DFT results

tetragonal BaLi2AsP [I4mm, no. 107] was studied in HSE, where its calculated direct band gap equals 1.040 eV.
ZrTaRu [I4mm] was studied in RPA@r2SCAN, where its formation energy per atom equals -0.4 eV atom⁻¹.
Within r²SCAN, hexagonal GeC [P-6m2, no. 187] (ε_biax = -2% in the (0001) plane) (remark: without LO-TO splitting) is found to have an ω_max(Γ) of 925 cm-1.
Within r²SCAN, TiIrCo2 [P4/mmm] is found to have a phonon contribution to the basal-plane electrical resistivity at 300 K of 18.07 micro-ohm cm, a phonon-limited resistivity along the c axis at 300 K of 13.40 micro-ohm cm, an electron-phonon coupling constant λ of 0.369 and an electronic mean free path at T = 300 K of 5.807 nm.
Hf4TeSe3 [C2] was studied in GGA-PBEsol, where its isotropic shear modulus μ (Hill approximation) equals 71.75 GPa, its VRH-averaged elastic modulus E equals 182.3 GPa, its frequency of the highest optical mode at Γ in the computed cell equals 234.1 cm-1, its ΔH_mix relative to HfSe (I41md) and HfTe (I41md) equals 41.51 meV/atom, its ν (Hill average) equals 0.270 and its longitudinal sound speed in the polycrystalline material equals 4.496 km/s.
Within GGA-PBEsol, monoclinic CaMg2Ga2N4 (calcium magnesium gallium nitride) [Cm, no. 8] is found to have a mean atomic volume of 12 A^3/atom.
cubic CsTaF6 (cesium tantalum fluoride) [Fm-3m, no. 225] was studied in SCAN, where its formation energy per atom equals -3.5 eV atom⁻¹.
Si2S3O [C2] (+3% biaxial strain in the (010) plane, other dimensions held) was studied in HSE, where its calculated energy band gap equals 4.5 eV.
Within rVV10, monoclinic SnSiP2 [Cm, no. 8] (remark: doubtful: it relaxed to a cell whose proportions differ from the given one's by over 8%) is found to have a mean atomic volume of 24 A^3/atom.
Within GGA-PBEsol, orthorhombic La-Y-Pd-Zn compound LaYPdZn [Amm2, no. 38] (remark: without LO-TO splitting) is found to have an ω_max(Γ) of 164 cm-1.
ScAuPb [F-43m] was studied in r²SCAN, where its lowest optical phonon frequency at Γ (imaginary shown as negative) equals 127.4 cm-1.
Within GGA-PBEsol, V10InGa [C2/m] is found to have a longitudinal sound speed in the polycrystalline material of 6.242 km/s, a transverse acoustic velocity v_T in polycrystalline form of 3.184 km/s and a Debye temperature derived from elastic moduli of 444.5 K.